| Crystal | Space group | Method | Result |
|---|---|---|---|
| SrCu2F8 | C2/m | r²SCAN+rVV10 | distance between the nearest copper and fluorine atoms 1.75 Å; distance between the nearest strontium and fluorine atoms 2.41 Å |
| SnPO3F | P21/c | r²SCAN+rVV10 | density of states effective mass of holes 1.7 m0; valence band effective density of states N_v at 300 K 5.6e+19 per cm³; energy separation between the two highest valence bands 0.22 eV |